When the gas-phase reaction Al(Me-amd)(CH3)2 → Al(CH3NC(CH2)NCH3)(CH3) + CH4 (Me-amd: N,N'-dimethylacetamidinate) is calculated with ωB97M-V//PBE0-D3(BJ) (remark: this method missed its lab check on main-group barriers), the transition-state enthalpy relative to reactants at 298 K, one step is 252.4 kJ/mol.
We ran PBE0-D3(BJ)//ωB97X-D3(BJ) on MoO₂Br₂ + BCl₃ → MoO(BCl₂O)Br₂Cl (addition, gas phase) (remark: not checked against measurements) and found that its activation enthalpy at 298 K relative to the separated reactants on the singlet surface is 3.7 kJ/mol.
We ran optB88-vdW//PBE0-D3(BJ) on the gas-phase reaction Ti(CH3CH(CH3)O)4 → Ti(CH3CH(CH3)O)3(CH3) + CH3CHO (remark: the same calculation in ωB97M-V missed its lab check on main-group barriers) and found that its transition-state enthalpy relative to reactants at 298 K, one step is 212.2 kJ/mol.
We ran ωB97M-V//PBE0-D3(BJ) on the gas-phase reaction GaH3 + H2S → GaH2(SH) + H2 (remark: not checked against measurements; the barrier from the reactants' complex may be much higher) and found that its single-step enthalpy of the transition state relative to separated reactants at 298 K is 38.0 kJ/mol, its one-step free-energy barrier at T = 298 K and p = 1 bar, measured from the isolated reactants is 77 kJ/mol, its one-step free-energy barrier at T = 500 K and p = 1 bar, measured from the isolated reactants is 103 kJ/mol and its one-step free-energy barrier at T = 700 K and p = 1 bar, measured from the isolated reactants is 128 kJ/mol.
We ran ωB97M(2)//PBE0-D3(BJ) on the gas-phase reaction SbH2(NCO) → SbH + HNCO (remark: not checked against measurements; the products need a change of spin) and found that its H_TS − H_reactants at 298 K, single step is 204.6 kJ/mol.
When the gas-phase reaction Be(OEt)2 → Be(OH)(OEt) + C2H4 is calculated with CCSD(T)//PBE0-D3(BJ) (remark: not checked against measurements), the H_TS − H_reactants at 298 K, single step is 272.5 kJ/mol.
We ran ωB97M-V//PBE0-D3(BJ) on the gas-phase reaction TaCl4(NHiPr) → TaCl4(NH2) + propene (remark: not checked against measurements) and found that its H_TS − H_reactants at 298 K, single step is 225.5 kJ/mol, its Gibbs free energy of activation at 298 K and 1 bar (one step) is 222 kJ/mol, its Gibbs free energy of activation at 500 K and 1 bar (one step) is 219 kJ/mol and its Gibbs free energy of activation at 700 K and 1 bar (one step) is 216 kJ/mol.
We ran CCSD(T)//PBE0-D3(BJ) on the gas-phase reaction Si(NHiPr)(NMe2)3 → Si(NH2)(NMe2)3 + propene (remark: not checked against measurements) and found that its H_TS − H_reactants at 298 K, single step is 292.6 kJ/mol.